DFT results

| compound | case | method | remark | activation barrier from the adsorbed state [eV] | transition-state level, with the zero of energy at the separated reactants [eV] |
|---|---|---|---|---|---|
| SiOCH, modeled as methylated amorphous SiO2 with 2.8 Si-CH3 and 1.4 OH per nm² | reaction BuCHCH2 → C6H12(CH3)* (in which the surface's Si-C bond parts, with what it took from the surface in brackets; BuCHCH2 = 1-hexene), supercell area of 1.45 nm² | optB88-vdW//r2SCAN+rVV10 | r2SCAN+rVV10 missed its lab check on barriers; one patch of a glass that a learned potential made; the slab may have a lower form | 3.64 | 2.78 |